Calculated properties

r2SCAN run on SrBa₂B₁₈ (#123) finished: shear modulus μ = 132 GPa, Young's modulus E = 307 GPa
r2SCAN run on AgZn3InS5 (C2221) finished: shear modulus μ = 25 GPa, Young's modulus E = 67 GPa
r2SCAN+U run on LiVO₅As (#11) finished: shear modulus μ = 39 GPa, Young's modulus E = 98 GPa
r2SCAN run on MoV₇Ti₄O₂₈ (#146) finished: shear modulus μ = 37 GPa, Young's modulus E = 93 GPa
r2SCAN run on GdAl4 (Imma) finished: shear modulus μ = 60 GPa, Young's modulus E = 143 GPa
r2SCAN run on AlFeNb (#63) finished: shear modulus μ = 88 GPa, Young's modulus E = 222 GPa
r2SCAN run on 1:2 ordered perovskite Nb₂CaBa₃O₉ finished: shear modulus μ = 78 GPa, Young's modulus E = 196 GPa
r2SCAN run on NbGeSb (#129) finished: shear modulus μ = 92 GPa, Young's modulus E = 224 GPa
r2SCAN run on 6H-Ta₂Ba₄O₉ (#176) finished: shear modulus μ = 35 GPa, Young's modulus E = 91 GPa
r2SCAN+rVV10 run on BiY₆S₄ (#63) finished: shear modulus μ = 41 GPa, Young's modulus E = 105 GPa
r2SCAN run on CdSb₂O₄ (#135) finished: shear modulus μ = 12 GPa, Young's modulus E = 33 GPa
r2SCAN run on rock-salt ScSe (#225) finished: shear modulus μ = 45 GPa, Young's modulus E = 115 GPa
r2SCAN run on In₆ScLa₅ (#71) finished: shear modulus μ = 20 GPa, Young's modulus E = 54 GPa
r2SCAN run on Ru₃CoY₂ (#166) finished: shear modulus μ = 37 GPa, Young's modulus E = 102 GPa
PBEsol run on ScHfN2 (R-3m) finished: shear modulus μ = 185 GPa, Young's modulus E = 444 GPa
r2SCAN run on Al₅Mn₃ (#123) finished: shear modulus μ = 61 GPa, Young's modulus E = 155 GPa
r2SCAN+U run on CrNa₄O₅ (#2) finished: shear modulus μ = 10 GPa, Young's modulus E = 27 GPa
r2SCAN+U run on heterosite FePO₄ finished: shear modulus μ = 53 GPa, Young's modulus E = 123 GPa
r2SCAN run on La₄SrSi₃O₁₃ (#173) finished: shear modulus μ = 57 GPa, Young's modulus E = 147 GPa
r2SCAN+rVV10 run on Cd₄CsAs₃ (#123) finished: shear modulus μ = 18 GPa, Young's modulus E = 46 GPa
r2SCAN run on Fe₃ReZr₂ (#166) finished: shear modulus μ = 64 GPa, Young's modulus E = 170 GPa
r2SCAN+rVV10 run on DyLiRb₂Br₆ (#225) finished: shear modulus μ = 12 GPa, Young's modulus E = 31 GPa
r2SCAN run on Pt₁₁MnGe₂₄ (#10) finished: shear modulus μ = 60 GPa, Young's modulus E = 156 GPa
r2SCAN run on Rh₃Mg (#44) finished: shear modulus μ = 93 GPa, Young's modulus E = 242 GPa
r2SCAN run on PtSi2 (Pnnm) finished: shear modulus μ = 80 GPa, Young's modulus E = 205 GPa
r2SCAN+U run on UCrO₄ (#60) finished: shear modulus μ = 74 GPa, Young's modulus E = 196 GPa
r2SCAN+U run on FeCuO₃ (#12) finished: shear modulus μ = 31 GPa, Young's modulus E = 78 GPa
r2SCAN run on IrZnCa₂O₆ (#14) finished: shear modulus μ = 61 GPa, Young's modulus E = 162 GPa
r2SCAN run on La₄K₅Si₄O₁₆F (#82) finished: shear modulus μ = 40 GPa, Young's modulus E = 105 GPa
r2SCAN+rVV10 run on Pb3Bi2Te2Se4 (R-3m) finished: shear modulus μ = 22 GPa, Young's modulus E = 56 GPa
r2SCAN run on YNiSi (Pnma) finished: shear modulus μ = 66 GPa, Young's modulus E = 167 GPa
r2SCAN run on Ge₅Te₆ (#12) finished: shear modulus μ = 17 GPa, Young's modulus E = 42 GPa